Computed values

We ran r2SCAN on HSE06 geometries on a complex of Ca on the Al site and Ca on the Al site in wurtzite AlN in P6₃mc, #186 (charge 0, spin 1, about C1 symmetry, nucleus: Al with 4 N at 1.85 to 1.90 Å, 3.45 Å from the atom with the most spin) and found that its quadrupole coupling eQVzz/h of ²⁷Al is 5.59 MHz and its net spin on the atom (in its Voronoi cell) is -0.008 electrons.
When Mo on the Al site in sapphire (Al₂O₃) (charge +1, spin 1, about C1 symmetry, nucleus: Al with 6 O at 1.85 to 1.97 Å, 3.28 Å from the atom with the most spin) is calculated with HSE06, the quadrupole coupling eQVzz/h of ²⁷Al is 1.78 MHz, the field-gradient asymmetry η is 0.07, the net spin on the atom (in its Voronoi cell) is 0.005 electrons, the net s spin on the atom (in its PAW sphere) is 0.002 electrons, the net p spin on the atom (in its PAW sphere) is 0.003 electrons and the net d spin on the atom (in its PAW sphere) is 0.001 electrons.